First-principles data

r2SCAN+rVV10 run on BCLu (space group Cmcm, no. 63) finished: density of states at the Fermi level = 0.167 per eV per atom
r²SCAN run on P2Rh2Sr (space group I4/mmm, no. 139) finished: density of states at the Fermi level = 0.577 per eV per atom
r2SCAN+rVV10 run on HgN5Si2Ti2 (space group P-3m1, no. 164) finished: density of states at the Fermi level = 0.15 per eV per atom
r2SCAN+rVV10 run on In13N3 (space group R3m) finished: density of states at the Fermi level = 0.25 per eV per atom
r²SCAN run on KTl2 (space group Fd-3m, no. 227) finished: density of states at the Fermi level = 0.599 per eV per atom